First-principles data

With PBEsol, we obtain for ScInN2 [P3m1] a G_VRH of 46.77 GPa, a Young's modulus (Voigt–Reuss–Hill average) of 126.2 GPa, a single-crystal elastic constant C11 of 224.6 GPa, a single-crystal elastic constant C12 of 124.2 GPa and a single-crystal elastic constant C13 of 106.8 GPa.
With MACE-MPA-0 (machine-learned potential), we obtain for scandium tantalate [I-4m2] a G_VRH of 55.52 GPa, a Young's modulus (Voigt–Reuss–Hill average) of 149.8 GPa, a single-crystal elastic constant C11 of 337.2 GPa, a single-crystal elastic constant C12 of 103.9 GPa, a single-crystal elastic constant C13 of 116.4 GPa and a single-crystal elastic constant C33 of 189.5 GPa.
With PBEsol, we obtain for Sc2Ga3AlN6 [P3m1] a G_VRH of 133.7 GPa, a Young's modulus (Voigt–Reuss–Hill average) of 335.2 GPa, a single-crystal elastic constant C11 of 453.1 GPa and a single-crystal elastic constant C12 of 132.8 GPa.
With MACE-MPA-0 (machine-learned potential), we obtain for Ti3TaNbRu5 [Pm] a G_VRH of 54.32 GPa, a Young's modulus (Voigt–Reuss–Hill average) of 150.4 GPa, a maximum phonon frequency at Γ (simulation cell) of 292.0 cm-1, a mixing enthalpy with respect to P2/m Ti3Nb2Ru5 and P2/m Ti3Ta2Ru5 of 1.351 meV/atom, a Poisson's ratio ν_H in the Hill approximation of 0.385 and a v_L (polycrystal) of 5.340 km s⁻¹.
With MACE-MPA-0 (machine-learned potential), we obtain for Sc4MgZnO8 [F-43m] a G_VRH of 70.23 GPa, a Young's modulus (Voigt–Reuss–Hill average) of 182.1 GPa, a maximum phonon frequency at Γ (simulation cell) of 588.4 cm-1, a mixing enthalpy with respect to Fd-3m Sc2ZnO4 and Fd-3m Sc2MgO4 of 0.452 meV/atom, a Poisson's ratio ν_H in the Hill approximation of 0.296 and a v_L (polycrystal) of 7.938 km s⁻¹.
With PET-MAD-S 1.6 (machine-learned potential), we obtain for PbTaSi2C2Ge2 [P2] a G_VRH of 38.53 GPa, a Young's modulus (Voigt–Reuss–Hill average) of 102.2 GPa, a maximum phonon frequency at Γ (simulation cell) of 786.7 cm-1, a Poisson's ratio ν_H in the Hill approximation of 0.327, a v_L (polycrystal) of 4.608 km s⁻¹ and an isotropic aggregate V_S of 2.339 km s⁻¹.
With SevenNet-0 (machine-learned potential), we obtain for Ag2In2Se3S [C2] a G_VRH of 11.16 GPa, a Young's modulus (Voigt–Reuss–Hill average) of 30.85 GPa, a maximum phonon frequency at Γ (simulation cell) of 269.6 cm-1, a mixing enthalpy with respect to I-42d AgInSe2 and I-42d AgInS2 of 1.210 meV/atom, a Poisson's ratio ν_H in the Hill approximation of 0.382 and a v_L (polycrystal) of 3.331 km s⁻¹.
Calculations on Mg2GeSiO6 [R3] with MACE-MPA-0 (machine-learned potential) yield a G_VRH of 105.6 GPa, a Young's modulus (Voigt–Reuss–Hill average) of 263.9 GPa, a single-crystal elastic constant C11 of 372.1 GPa, a single-crystal elastic constant C12 of 131.5 GPa, a single-crystal elastic constant C13 of 70.47 GPa and a single-crystal elastic constant C33 of 309.6 GPa.